Simulation summary

Ti₃.₆₆₇V₁.₃₃₃Se₄ (space group #87), disordered solid solution | r2SCAN meta-GGA | mean sizes of spin moments in atomic spheres (Ti) 0.35 μB | mean sizes of spin moments in atomic spheres (V) 1.48 μB